ωB97M-V/SMD//B3LYP-D4 predicts that the third TS of the aqueous WO2(OH)-OWO2OH + H2SO4 reaction (W-O bond-breaking pathway, cluster model of WO3) (3 further explicit waters, etchant at 1 mol/L, its parts already together, a path on which the metal first binds the new group; at this point: W-O breaks) has a W-O Wiberg bond order (bond to the leaving group) of 0.04.